First-principles data

compound & symmetry & case & method & result & measured \\
\hline
Cd₅TeS₄ & I-4m2 & - & AMSET without the carriers' screening of phonons (r2SCAN's bands fitted to HSE06's, with spin-orbit coupling) & share of polar phonons in the pure crystal's scattering of electrons at 600 K 97 %; ratio of the best axis's peak power factor with electrons at 600 K by AMSET to the worst axis's at that doping 1.1; peak power factor with electrons at 600 K by AMSET along the best axis 3.6 μW/(cm K²); conductivity with 10¹⁹ electrons per cm³ at 600 K by AMSET 126 S/cm; mobility with 10¹⁹ electrons per cm³ at 600 K by AMSET 79 cm²/(V s) & - \\
Mg4CdS5 & I-4m2 & - & DFT-r2SCAN & density 2.65 g/cm³; energy above competing phases 27 meV/atom; cohesive energy 3.75 eV/atom & - \\
LiZnGaSe3 & Cm & - & r2SCAN+rVV10 & shear modulus 22 GPa; Young's modulus 58 GPa & - \\
Ag₂GeO₃ (silver metagermanate) & P2₁2₁2₁ & - & AMSET without the carriers' screening of phonons (r2SCAN's bands fitted to HSE06's, with spin-orbit coupling) & mobility of holes at 600 K by AMSET 1 cm²/(V s); peak power factor with holes at 600 K by AMSET 1.2 μW/(cm K²); Seebeck coefficient with 10¹⁹ holes per cm³ at 600 K by AMSET 502 μV/K; peak figure of merit with holes at 600 K for an assumed lattice 0.07; mobility of holes at 600 K by AMSET along the second-best axis 1 cm²/(V s); rate at which polar phonons scatter holes in the pure crystal at 600 K 544.9 per ps & - \\
Fe₅Ga₃Ge₂ (iron gallium germanide) & P4/mmm & ISPIN = 1 & DFT-r2SCAN & energy of formation 0.23 eV/atom & - \\
aragonite (calcium carbonate) & - & - & DFT-HSE06 & energy of formation -2.33 eV/atom & formation enthalpy = -1207 kJ/mol (orthorhombic) \\
LaRhBi2 & P4/nmm & - & r2SCAN+rVV10 & volume 26.5 Å³/atom & - \\
CdSn2As2 & R-3m & (0001) surface & r2SCAN+rVV10 & work function 4.48 eV & - \\